Computed values

Formula	Space group	System	Method	Fe defect site moment along the supercell's total magnetic moment [Bohr magnetons]
cobalt silicide CoSi	P213	Fe(Si)	RPBE	2.84